First-principles data

- ScZr₂Sb(100) (I-4, no. 82): r2SCAN+rVV10 work function 3.41 eV
- Cd₅TeS₄ (I-4, no. 82): DD-r2SCANH with spin-orbit coupling calculated band gap 2.18 eV; vs experimental value: CdS0.8Te0.2 (alloy, wurtzite, P63mc): optical gap = 2.0 eV (film, direct allowed transition, optical transmission)
- Rh₂AuSn₄ (R-3m, no. 166): r2SCAN meta-GGA shear modulus 38 GPa, Young's modulus 103 GPa
- WRu₃(0001) (P6₃/mmc, no. 194): r2SCAN meta-GGA work function 4.67 eV
- Ru₅Si₃(031) (Pbam, no. 55): r2SCAN meta-GGA surface energy 2.34 J/m²
- Cu₂CdSiTe₃S(111) (Cm, no. 8): r2SCAN+rVV10 surface energy 0.52 J/m²
- hexagonal osmium monoboride: r2SCAN meta-GGA shear modulus 233 GPa, Young's modulus 579 GPa
- BaReN₃ (C2/c, no. 15): r2SCAN meta-GGA density 6.44 g/cm³, energy above competing phases 20 meV/atom, cohesive energy 5.47 eV/atom
- Cu2CdGeTe3S (Cm): HSE06+D3 calculated least direct gap 0.99 eV, calculated band gap with spin-orbit coupling 0.78 eV, density 6.01 g/cm³, energy above competing phases 19 meV/atom
- Sr₈RhZr₇O₂₄ (P-1, no. 2): r2SCAN0 (remark: the magnetic order is undecided) magnetic moment 0.03 μB per atom
- Y₂Zr₂N₃ (C2/m, no. 12): r2SCAN meta-GGA formation energy -1.62 eV per atom
- Nb₃V (Cmcm, no. 63): r2SCAN meta-GGA density 7.98 g/cm³, energy above competing phases 58 meV/atom, cohesive energy 5.96 eV/atom, states at Fermi level 1.09 per eV per atom
- Ti6CN (P-31c), dilute Ag solute: DFT (PBEsol) heat of solution of Ag on Ti's site 1.90 eV, heat of solution of Ag on Ti's site at saturation 2.12 eV, change of volume by one atom of Ag on Ti's site -0.6 Å³
- Zn3Te2Se (Cc): r2SCANh calculated least direct gap 2.26 eV, density 5.54 g/cm³, energy above competing phases 14 meV/atom
- Ca6Sn2O (Fm-3m): r2SCAN meta-GGA magnetic moment 0.00 μB per atom
- Co₄Al₃Sn (R-3m, no. 166): r2SCAN meta-GGA largest atomic moment 0.87 μB, magnetisation 0.00 T, size of the spin polarisation at Fermi level 0.00 %, lead of parallel spins over the best other order -9 meV per magnetic atom
- CaTi₃O₇ (Pnma, no. 62), element: Li: the filling of voids (r2SCAN) Li atoms taken up per formula unit 0.25
- Ba₃CoIr₂O₉(10-10) (P6₃/mmc, no. 194): r2SCAN meta-GGA adsorption energy of H by r2SCAN -1.219 eV, adsorption energy of CO by r2SCAN -1.00 eV, adsorption energy of H less that of CO by r2SCAN -0.22 eV
- Ga₄Al₂O₉ (P-3c1, no. 165): HSE06 hybrid DFT least vertical distance from the electrons' band to the next, near its edge, in HSE06, up to 5 eV 1.17 eV
- Ca₂₃CdZr₄O₃₂ (Cmmm, no. 65): r2SCAN0 magnetic moment 0.00 μB per atom
- Ti₄GeN₂ (P6₃/mmc, no. 194): r2SCAN meta-GGA formation energy -1.33 eV per atom
- Y₄C₇ (P2₁/c, no. 14): r2SCAN meta-GGA shear modulus 66 GPa, Young's modulus 167 GPa
- Hf₃Ru₃SnAs₂(10-11) (P-62m, no. 189): r2SCAN meta-GGA work function 4.12 eV
- Fe₂Al (P-3m1, no. 164): r2SCAN meta-GGA formation energy -0.14 eV per atom
- BiScS3 (R3c): DD-r2SCANH with spin-orbit coupling calculated band gap 1.73 eV
- calcium tellurate (Pbcn, no. 60): HSE06 hybrid DFT calculated least direct gap 4.44 eV, calculated band gap with spin-orbit coupling 4.45 eV
- Li₃GdSb₂ (P-3m1, no. 164): r2SCAN meta-GGA bulk modulus 46 GPa
- LiNO3 (R-3c): HSE06 hybrid DFT volume 9.7 Å³ per atom
- CeCo₃Cu₂(30-31) (P6/mmm, no. 191): RPBE work function 3.47 eV
- Mg2Sn2AsP3 (C2): HSE06 hybrid DFT calculated least direct gap 1.87 eV, calculated band gap with spin-orbit coupling 1.85 eV
- GaSiO₃ (P-31m, no. 162): r2SCAN+rVV10 electron effective mass 0.43 electron masses
- HfW₁₅B₁₆ (C2, no. 5): r2SCAN meta-GGA formation energy -0.41 eV per atom